{"formula": "CaCrO3", "sg": "Pnma", "xc": "HSE06", "computed band gap Eg [eV]": 2.1}
{"formula": "CaS3O10", "sg": "P21/c", "xc": "r²SCAN", "energy of the self-trapped hole level above the valence band maximum [eV]": 2.64, "EST(h⁺) [eV]": 1.117}